t-phase ZrO2 (space group P42/nmc) with 6.25 cation% Ti, -3% biaxial strain relative to the polar phase's (111) plane, lowest-energy orientation for this phase, one Zr30Ti2O64 SQS cell
functional: r2SCAN+rVV10
remark: the tetragonal cell is distorted, and is tetragonal only on average
unit-cell volume per cation site: 34.04 Å3
average in-plane normal stress, (σ_1 + σ_2)/2, tension positive: -0.7 GPa

indium-doped Al0.83Sc0.17N, rocksalt phase, doping level 12.5% of cation sites, relaxed lattice parameters and positions (zero stress), one Al34Sc8In6N48 SQS, no configurational averaging
functional: r2SCAN+rVV10
unit-cell volume per cation site: 18.74 Å3

t-HfO2:Ba (P42/nmc) with 6.25% Ba on the cation sublattice and 3.12% charge-compensating V_O on the O sublattice, +2% biaxial strain relative to the polar phase's (001) plane, lowest-energy orientation for this phase, one Hf30Ba2O62 SQS cell
functional: r2SCAN+rVV10
remark: the tetragonal cell is distorted, and is tetragonal only on average
unit-cell volume per cation site: 34.76 Å3
average in-plane normal stress, (σ_1 + σ_2)/2, tension positive: 5.4 GPa

tetragonal (P42/nmc) Hf0.5Zr0.5O2 with Ca on 6.25% of the cation sites and compensating vacancies on 3.12% of the O sites, clamped to the polar phase's (001) plane at +2% biaxial strain, in its own lowest orientation, one quasi-random Hf15Zr15Ca2O62 cell
functional: r2SCAN+rVV10
remark: the tetragonal cell is distorted, and is tetragonal only on average
unit-cell volume per cation site: 34.77 Å3
average in-plane normal stress, (σ_1 + σ_2)/2, tension positive: 7.6 GPa

antipolar orthorhombic (Pbca) HfO2 with uncompensated vacancies on 3.12% of the O sites, clamped to the polar phase's (111) plane at -2% biaxial strain, in its own lowest orientation, Hf32O62 cell
functional: r2SCAN+rVV10
unit-cell volume per cation site: 32.01 Å3
average in-plane normal stress, (σ_1 + σ_2)/2, tension positive: -8.2 GPa

wurtzite GaN with Y on 8.33% of the cation sites, stress-free, one quasi-random Ga44Y4N48 cell
functional: r2SCAN+rVV10
unit-cell volume per cation site: 23.56 Å3
ratio of the c to the a lattice parameter: 1.612
mean wurtzite u value: 0.3795

Zn/Ti co-substituted wurtzite GaN with cation-site fractions of 8.33% Zn and 8.33% Ti, film orientation (0001), 0% biaxial strain, Ga40Zn4Ti4N48 simulation cell, one quasi-random structure
functional: r2SCAN+rVV10
unit-cell volume per cation site: 22.88 Å3
ratio of the c to the a lattice parameter: 1.619
mean wurtzite u value: 0.3781
average in-plane normal stress, (σ_1 + σ_2)/2, tension positive: 0.0 GPa

wurtzite Al0.75Sc0.25N with Y on 16.7% of the cation sites, (0001) film at -2% biaxial strain, one quasi-random Al28Sc12Y8N48 cell
functional: r2SCAN+rVV10
unit-cell volume per cation site: 24.23 Å3
ratio of the c to the a lattice parameter: 1.579
mean wurtzite u value: 0.3885
average in-plane normal stress, (σ_1 + σ_2)/2, tension positive: -5.1 GPa

tetragonal (P42/nmc) Hf0.5Zr0.5O2 with Gd on 3.12% of the cation sites and Ta on 3.12% of the cation sites, stress-free, one quasi-random Hf15Zr15GdTaO64 cell
functional: r2SCAN+rVV10
unit-cell volume per cation site: 33.46 Å3

wurtzite AlN with 8.33% In on the cation sublattice, (0001) film, biaxial strain ε = 0%, one Al44In4N48 quasirandom cell, lowest-lying unconstrained +P to −P path found, 48 f.u.
functional: r2SCAN+rVV10
cell volume per cation at the saddle point: 21.84 Å3
lattice parameter ratio c/a of the transition-state structure: 1.632
theoretical bandgap energy (at the transition state): 3.74 eV

wurtzite AlN with 16.7% La on the cation sublattice, (0001) layer under equibiaxial strain of -1%, one Al40La8N48 special quasi-random cell, domain-wall-free polarity inversion through the h-BN-like layered structure
functional: r2SCAN+rVV10
cell volume per cation at the saddle point: 23.66 Å3
lattice parameter ratio c/a of the transition-state structure: 1.648
theoretical bandgap energy (at the transition state): 2.04 eV

O-deficient orthorhombic Pca2_1 HfO2 with uncompensated vacancies on 1.56% of the O sites, Hf32O63 cell, film with (111) orientation at 0% equibiaxial strain
functional: r2SCAN+rVV10
unit-cell volume per cation site: 33.02 Å3
mean polar displacement of the anions from their fluorite sites: 0.294 Å
average in-plane normal stress, (σ_1 + σ_2)/2, tension positive: -0.1 GPa